DFT results

1. Al2S3 in I41md: evGW0@r²SCAN computed min. direct gap 5.199 eV; vs measured: Al2S3 (P61): band gap = 4.1 eV